r2SCAN molecular dynamics predicts that the recoil ejection of Si(NH2) from the surface of amorphous Si2N2O whose surface holds 1.7 NH2, 3.4 OH and 3.4 NH per square nanometre (21.56 eV recoil of Si(NH2) as a whole along the outward surface normal, with 2 Si-O and 1 Si-N bonds to the surface and Si 2.33 Å below the highest atom, 1.18 nm² cell, 0 K, single trajectory) (remark: a learned potential made the glass) has an E_kin,⊥(Si(NH2)) at t = 65.23 fs of 2.63 eV, an E_kin,⊥(Si(NH2)) at t = 80.94 fs of 2.20 eV and an E_kin,⊥(Si(NH2)) at t = 97.44 fs of 2.00 eV.